First-principles data

Crystal, Symmetry, Method, Strongest infrared line wavenumber [cm^-1], Intensity of the strongest infrared line [km/mol], Total integrated IR intensity [km/mol], Highest longitudinal-optic (LO) polar mode frequency [cm^-1]
CaC2O2N2 (calcium cyanate), "R3c, No. 161", r2SCAN meta-GGA, 1512, 1318, 5285, 1613
olivine lithium cobalt arsenate, -, r2SCAN+U and HSE06, 746, 564, 3545, 907
AgSbSO2F6, "P2_1/c, No. 14", r2SCAN meta-GGA, 1313, 391, 2107, 1331
RbLaSi(CN2)4, I-4, r2SCAN meta-GGA, 2176, 11163, 17424, 2256
SrCa4Te5, "I4/mmm, No. 139", r2SCAN+rVV10 and r2SCAN, 151, 1512, 2466, 222
Y2P4O13, "C222_1, No. 20", r2SCAN meta-GGA, 1210, 2613, 15626, 1345
BaAu2GeTe2S2, "C2, No. 5", r2SCAN+rVV10 and r2SCAN, 358, 349, 1301, 370
HgCr2O4, Fd-3m, r2SCAN+U and HSE06, 458, 3507, 5018, 663